AgCu4Zn5 (P4/mmm) by r²SCAN => atomic volume 13 Å³/atom